Calculated properties

We ran DFT-r2SCAN on AsLaPRh2 (space group P4/nmm) and found that its reflectance (450 nm) is 41 %, its reflectance (550 nm) is 44 %, its reflectance (633 nm) is 49 % and its reflectance (650 nm) is 49 %.
We ran DFT-r2SCAN on Al4AuBa2Ge3 (space group P-4m2) and found that its reflectance (450 nm) is 55 %, its reflectance (550 nm) is 56 %, its reflectance (633 nm) is 53 % and its reflectance (650 nm) is 53 %.
We ran DFT-r2SCAN on NSc3Zn3 (space group Fd-3m) and found that its reflectance (450 nm) is 42 %, its reflectance (550 nm) is 46 %, its reflectance (633 nm) is 55 % and its reflectance (650 nm) is 57 %.
We ran DFT-r2SCAN on Ni4Zn (space group I4/m) and found that its reflectance (450 nm) is 62 %, its reflectance (550 nm) is 67 %, its reflectance (633 nm) is 67 % and its reflectance (650 nm) is 68 %.